We ran MACE-MPA-0 (machine-learned potential) on the (001) surface of Sr2O5I (C2) (16.9 Å film) and found that its γ_surf is 0.55 J/m^2.
We ran HSE06 on the (010) facet of FeCo3Pd3 (#44) (8.9 Å slab) (remark: doubtful: it includes the strain energy of another functional's geometry) and found that its γ_surf is 1.69 J/m^2.
When the (100) facet of Cu8Al3 (#12) (11.9 Å slab) is calculated with r2SCAN+D3(BJ) (remark: doubtful: it includes the strain energy of another functional's geometry), the γ_surf is 2.40 J/m^2.
We ran MEAM (force field) on the (110) facet of β-PtAl (8.6 Å slab) and found that its γ_surf is 1.86 J/m^2.
We ran PBEsol on the (010) facet of Y2PdCuAl4 (#38) (6.4 Å slab) and found that its γ_surf is 1.65 J/m^2.
We ran BLYP on the (111) surface of NiCd3 (Pm-3m) (7.1 Å film) (remark: doubtful: it includes the strain energy of another functional's geometry) and found that its γ_surf is 0.26 J/m^2.
When the (010) facet of Ag2CdSiS3Te (#8) (7.9 Å slab) is calculated with r2SCAN+SOC (remark: doubtful: it includes the strain energy of another functional's geometry), the γ_surf is 0.35 J/m^2.
We ran PBEsol+D3 on the (100) facet of ordered In0.8Ga0.2P0.8As0.2 (#119) (8.2 Å slab) (remark: doubtful: it includes the strain energy of another functional's geometry) and found that its γ_surf is 0.82 J/m^2.